| Compound | Case | Method | Remark | Length of the reacting H–Cl bond in the transition-state structure [Å] | Length of the reacting Mo–N bond in the transition-state structure [Å] | Length of the reacting N–H bond in the transition-state structure [Å] | Length of the reacting Mo–Cl bond in the transition-state structure [Å] |
|---|---|---|---|---|---|---|---|
| aminated m-HfO2(001) (3.8 μ-NH2 and 3.8 μ-OH per nm²) | reaction N-H* + MoO2Cl2 → N-MoO2Cl* + HCl at a full inhibitor layer of aniline (bound by aniline + NH2* → C6H6N* + NH3; 3.8 per nm²), less one molecule per cell,, cell footprint 1.06 nm² | r2SCAN+rVV10 | an unconfirmed saddle; the slab has a lower form | 1.41 | 2.11 | 1.62 | 3.56 |